Ga on As's site in zinc-blende GaAs [F-43m] (charge +1, spin 3/2, about Td symmetry, nucleus: As with 4 Ga at 2.45 to 2.46 Å, 6.94 Å from the atom with the most spin, mean of 12 alike) was studied in r2SCAN on HSE06 geometries (remark: the ground state is unsure), where its quadrupole coupling eQVzz/h of ⁷⁵As equals -1.49 MHz and its net spin on the atom (in its Voronoi cell) equals 0.003 electrons.